Computed values

ωB97M-V/SMD//B3LYP-D4 gives the aqueous cleavage of the Si-O bond of Si(OSi(OH)3)2(OH)-OSi(OH)3 (a cluster model of SiO2) by H3PO4 (3 further explicit waters, etchant at 1 mol/L, associative path) (remark: this method missed its lab check) an in vacuo electronic energy contribution to the free energy of activation at 25 °C of -107.5 kJ mol⁻¹, an implicit solvation contribution to the free energy barrier at 25 °C of 93.8 kJ mol⁻¹, a ΔZPE‡ at 25 °C of 8.8 kJ mol⁻¹, a thermal correction to ΔH‡ at 25 °C (ZPE not included) of -7.9 kJ mol⁻¹ and an entropic component of the activation free energy (−TΔS, 25 °C) of 79.3 kJ mol⁻¹.
ωB97M-V/SMD//B3LYP-D4 gives the aqueous cleavage of the Si-O bond of Si(OH)3-OAs(OH)2 (a cluster model of arsenic-doped oxide) by HF with HCl (3 further explicit waters, etchant at 1 mol/L, its parts already together, associative path) (remark: this method missed its lab check) an in vacuo electronic energy contribution to the free energy of activation at 25 °C of -73.3 kJ mol⁻¹, an implicit solvation contribution to the free energy barrier at 25 °C of 51.6 kJ mol⁻¹, a ΔZPE‡ at 25 °C of 9.8 kJ mol⁻¹, a thermal correction to ΔH‡ at 25 °C (ZPE not included) of 0.3 kJ mol⁻¹ and an entropic component of the activation free energy (−TΔS, 25 °C) of 54.5 kJ mol⁻¹.
ωB97M-V/SMD//B3LYP-D4 predicts that the aqueous cleavage of the Si-N bond of Si(NH2)2-NH in the ring Si(NH2)2NH(SiH2NH) (a cluster model of silicon nitride) by water (helped by H3PO4) (3 further explicit waters, etchant at 1 mol/L, associative path) (remark: this method missed its lab check; ωB97M-V's Si-N barriers are far below those from measured etch rates) has an in vacuo electronic energy contribution to the free energy of activation at 25 °C of 18.9 kJ mol⁻¹, an implicit solvation contribution to the free energy barrier at 25 °C of -19.2 kJ mol⁻¹, a ΔZPE‡ at 25 °C of 4.8 kJ mol⁻¹, a thermal correction to ΔH‡ at 25 °C (ZPE not included) of -3.6 kJ mol⁻¹ and an entropic component of the activation free energy (−TΔS, 25 °C) of 8.3 kJ mol⁻¹.
ωB97M-V/SMD//B3LYP-D4 gives Si-O bond breaking by H₃PO₄(aq) in SiO₂ modeled as a Si(OH)₂F-OSi(OH)₃ cluster (6 extra explicit H2O, [etchant] = 1 M, associative pathway) (remark: this method missed its lab check) an in vacuo electronic energy contribution to the free energy of activation at 25 °C of -48.8 kJ mol⁻¹, an implicit solvation contribution to the free energy barrier at 25 °C of 16.9 kJ mol⁻¹, a ΔZPE‡ at 25 °C of 17.5 kJ mol⁻¹, a thermal correction to ΔH‡ at 25 °C (ZPE not included) of -10.1 kJ mol⁻¹ and an entropic component of the activation free energy (−TΔS, 25 °C) of 82.0 kJ mol⁻¹.